1. gaseous SeHMe, name: hydrido(methyl)selenium: r2SCAN-D4//ωB97X-D3(BJ) (remark: this method's mean absolute error is over its lab check's limit) IP_vert 8.88 eV
2. gaseous ZrCl3(OiPr), name: trichloro(isopropoxo)zirconium: r2SCAN-D4//ωB97X-D3(BJ) (remark: not checked against measurements) IP_vert 10.19 eV, adiabatic IE 9.78 eV, vertical electron affinity EA_v 0.26 eV, adiabatic electron affinity (EA_a) 0.92 eV, E(neutral) − E(anion) at the anion's equilibrium geometry 1.76 eV
3. gaseous Zr(NEtMe)3, name: tris(ethylmethylamido)zirconium: PBE0-D3(BJ)//ωB97X-D3(BJ) (remark: not checked against measurements) IP_vert 5.13 eV, adiabatic ionization potential with rearrangement of the cation 4.71 eV
4. gaseous La(iPr-fmd)2, name: bis(N,N'-diisopropylformamidinato)lanthanum: r2SCAN-D4//ωB97X-D3(BJ) (remark: not checked against measurements) IP_vert 4.26 eV, adiabatic IE 4.06 eV, adiabatic electron affinity (EA_a) 0.05 eV, E(neutral) − E(anion) at the anion's equilibrium geometry 0.14 eV
5. gaseous RuMeCl2, name: dichloro(methyl)ruthenium: B2GP-PLYP-D3(BJ)//ωB97X-D3(BJ) (remark: not checked against measurements) IP_vert 9.23 eV, vertical electron affinity EA_v 2.37 eV, adiabatic electron affinity (EA_a) 2.51 eV, E(neutral) − E(anion) at the anion's equilibrium geometry 2.66 eV
6. gaseous HfI4, name: hafnium tetraiodide: B2GP-PLYP-D3(BJ)//ωB97X-D3(BJ) (remark: not checked against measurements) IP_vert 9.33 eV, adiabatic IE 9.26 eV, adiabatic electron affinity (EA_a) 1.41 eV
7. gaseous AlH2(nBu), name: butyldihydridoaluminium: r2SCAN-D4//ωB97X-D3(BJ) (remark: this method's mean absolute error is over its lab check's limit) IP_vert 9.20 eV
8. gaseous AlCl2(NMe3), name: dichloro(trimethylamine)aluminium: ωB97M-V//ωB97X-D3(BJ) (remark: not checked against measurements) IP_vert 6.84 eV, adiabatic IE 5.65 eV, vertical electron affinity EA_v 0.59 eV, adiabatic electron affinity (EA_a) 1.44 eV, E(neutral) − E(anion) at the anion's equilibrium geometry 2.36 eV